Simulation summary

NaPdF3 (space group Pnma) was studied in HSE06, where its theoretical band-gap energy equals 3.84 eV.